DFT results

PBEsol run on BaMgOS [R3m] finished: E_form = -1.95 eV/atom
PET-OMat-S (machine-learned potential) run on Fe2Co3Ni2 [I4mm] finished: E_form = 0.01 eV/atom
optB88-vdW run on W2S3Se [R3m] (remark: doubtful: it includes the strain energy of another functional's geometry) finished: E_form = -0.89 eV/atom
MACE-MPA-0 (machine-learned potential) run on rhombohedral Hf₃Zr₂N₅ [R3̄m] finished: E_form = -1.80 eV/atom